## AlCu (space group #12), random distribution of aluminum vacancies, defect-to-lattice-site ratio 6.0:100, corresponding to 12% of the aluminum positions
PBEsol results
typical dNN(Al–Al): 2.82 Å
typical separation of Al from its nearest Cu neighbour: 2.44 Å
typical dNN(Cu–Cu): 2.50 Å